Computed values

When monoclinic Be$_2$Zn$_5$Hg$_3$Te$_{10}$ (Pm) is calculated with WC (remark: doubtful: it includes the strain energy of another functional's geometry), the ΔE$_{mix}$ vs. R3m BeZn$_4$Te$_5$ and R3m BeHg$_4$Te$_5$ is 6.846 meV/atom.